Calculations on the (11-20) surface of Sn2AsTe in R-3m (8.4 Å film) with v2-sregTM yield an electronic density of states near the Fermi level (within about 0.2 eV) of 0.329 states/eV per atom.
Calculations on a slab model of the (110) surface of Mn$_{2}$CoZn (approx. thickness 8 Å, Ge instead of the outermost Zn) with HSE yield an electronic density of states near the Fermi level (within about 0.2 eV) of 0.279 states/eV per atom, a DOS spin polarization near E$_{F}$ of -6.10 % and a maximum spin magnetic moment on a single atom of 3.916 μB.